| compound | symmetry | functional | remark | polycrystalline longitudinal sound velocity [km/s] | speed of sound (shear waves, polycrystal) [km/s] | Debye temperature from elastic wave velocities [K] | measured |
|---|---|---|---|---|---|---|---|
| WRu2Al | Fm-3m | MACE-MPA-0 (machine-learned potential) | - | 5.855 | 2.648 | 366.8 | - |
| copper | - | LDA | doubtful | 5.419 | 2.590 | 391.3 | longitudinal speed of sound 5.01 km/s (approximate), transverse speed of sound 2325 m/s (298 K, annealed), Debye temperature 343 K (fcc) |
| hafnium nickel silicide HfNiSi | #216 | PET-OMat-S+D3(BJ) (machine-learned potential) | - | 5.596 | 3.215 | 425.9 | - |
| cadmium antimonide Cd$_{3}$Sb$_{2}$ | #224 | PET-OMat-S (machine-learned potential) | - | 2.683 | 0.640 | 68.34 | - |